Formula & Space group & System & Theory & Result \\
\hline
BiSn3Sc2 & I4_1/amd, no. 141 & neutral Bi-on-Sc antisite, 24-atom cell & hybrid DFT (HSE06) & density of states within about 0.4 eV of the Fermi level 0.410 states/eV per atom \\
MoW3Ge2Si6 & C2/m, no. 12 & Al incorporated on the Ge sublattice, 25% Al & optB88-vdW & density of states within about 0.4 eV of the Fermi level 0.206 states/eV per atom \\
CrMoP4 & Cm, no. 8 & - & DFT (LDA) & density of states within about 0.4 eV of the Fermi level 0.342 states/eV per atom \\
CaMg2Cu2 & I4/mmm & - & vdW-DF-cx & density of states within about 0.4 eV of the Fermi level 0.467 states/eV per atom \\
PdFeYSi2 & I-4m2, no. 119 & neutral missing Pd atom, 25-atom cell & DFT (PBEsol) & density of states within about 0.4 eV of the Fermi level 0.612 states/eV per atom \\
ZrNbCN & Pmm2 & neutral Zr vacancy (next to 2 C and 4 N), 32-atom cell & HSE12s & density of states within about 0.4 eV of the Fermi level 0.271 states/eV per atom \\
In3Rh2Hf3 & P31m, no. 157 & neutral Hf-on-Rh antisite, 48-atom cell & DFT (PBEsol) & density of states within about 0.4 eV of the Fermi level 0.538 states/eV per atom \\
AlMg3Ba2Ge4 & P-4m2, no. 115 & - & optB88-vdW & density of states within about 0.4 eV of the Fermi level 0.196 states/eV per atom \\
CrTiC2 & P6_3/mmc, no. 194 & Si incorporated on the C sublattice, 1 in 16 & DFT (r2SCAN) & density of states within about 0.4 eV of the Fermi level 0.332 states/eV per atom \\
Pb3Sr5F & Fmmm, no. 69 & - & DFT (LDA) & density of states within about 0.4 eV of the Fermi level 0.589 states/eV per atom \\
CoFeBaP2 & I-4m2, no. 119 & - & HISS & density of states within about 0.4 eV of the Fermi level 0.271 states/eV per atom \\
Ga9Co2Ba & P6/mmm, no. 191 & - & DFT (r2SCAN) & density of states within about 0.4 eV of the Fermi level 0.190 states/eV per atom \\
Cu8Li & C2/m, no. 12 & - & r2SCAN+SOC & density of states within about 0.4 eV of the Fermi level 0.283 states/eV per atom \\
Mo4W3Nb4 & C2/m, no. 12 & - & r2SCAN+SOC & density of states within about 0.4 eV of the Fermi level 0.518 states/eV per atom \\
rock-salt gallium monotelluride & - & B incorporated on the Te sublattice, 6.25% B & DFT (PBEsol) & density of states within about 0.4 eV of the Fermi level 0.353 states/eV per atom \\
Au2Mg2Ca & I4/mmm, no. 139 & Hf incorporated on the Ca sublattice, 1 in 5 & DFT (r2SCAN) & density of states within about 0.4 eV of the Fermi level 0.443 states/eV per atom \\
ordered Ta0.25Nb0.75Fe3 & Im-3m, no. 229 & - & OFR2 & density of states within about 0.4 eV of the Fermi level 0.974 states/eV per atom; spin polarisation near the Fermi level -31.19 %; largest spin moment on one atom 1.122 μB \\
Al2NbTi5C4 & P3m1, no. 156 & neutral Ti-on-Al antisite (next to 6 Al, 3 Nb and 3 Ti), 48-atom cell & HISS & density of states within about 0.4 eV of the Fermi level 0.268 states/eV per atom \\
Pd2CoFeP2 & P-4m2, no. 115 & Sb incorporated on the P sublattice, 1 in 8 & DFT (r2SCAN) & density of states within about 0.4 eV of the Fermi level 0.583 states/eV per atom \\
ordered PtGe0.5Sn0.5 & Pmmn, no. 59 & - & HISS & density of states within about 0.4 eV of the Fermi level 0.289 states/eV per atom \\
MoTiZr2C4 & P-1, no. 2 & - & DFT (r2SCAN) & density of states within about 0.4 eV of the Fermi level 0.324 states/eV per atom \\
TaZr3Se8 & - & P incorporated on the Se sublattice (site 4 of 4) in a sheet, 4.17% P & r2SCAN+SOC & density of states within about 0.4 eV of the Fermi level 0.298 states/eV per atom \\
Ag2Pd5Nb & I4/mmm, no. 139 & Pt incorporated on the Pd sublattice (next to 4 Ag, 2 Nb and 6 Pd), 1 in 20 & DFT (r2SCAN) & density of states within about 0.4 eV of the Fermi level 0.444 states/eV per atom \\
La4Pt3Ni & Pmm2 & neutral Ni interstitial, 32-atom cell & DFT (PBEsol) & density of states within about 0.4 eV of the Fermi level 0.717 states/eV per atom \\
L21 Co2FeGe & - & - & hybrid DFT (HSE06) & density of states within about 0.4 eV of the Fermi level 0.132 states/eV per atom; spin polarisation near the Fermi level 78.37 %; largest spin moment on one atom 3.309 μB \\
Ag2PtSr5 & C2/c, no. 15 & - & HISS & density of states within about 0.4 eV of the Fermi level 0.521 states/eV per atom \\
Ta2NiAl3 & R-3m & - & optPBE-vdW & density of states within about 0.4 eV of the Fermi level 0.576 states/eV per atom \\
molybdenum hemicarbide & P-31m, no. 162 & Au incorporated on the Mo sublattice, 16.7% Au & LDA+SOC & density of states within about 0.4 eV of the Fermi level 0.541 states/eV per atom \\
MoNbTa2S8 & Pmm2, no. 25 & Br incorporated on the S sublattice (next to 2 Mo and 1 Ta), 1 in 16 & TASK & density of states within about 0.4 eV of the Fermi level 0.380 states/eV per atom \\
YMg15 & P-6m2, no. 187 & In incorporated on the Mg sublattice (site 5 of 5), 1 in 30 & hybrid DFT (HSE06) & density of states within about 0.4 eV of the Fermi level 0.400 states/eV per atom \\
InSrB2O6 & R-3, no. 148 & Si incorporated on the B sublattice, 1 in 8 & DFT (PBEsol) & density of states within about 0.4 eV of the Fermi level 0.444 states/eV per atom \\
BaGaP2O8 & C2/m & Ge substituting for P, 1 in 6 & HSE12s & density of states within about 0.4 eV of the Fermi level 0.516 states/eV per atom \\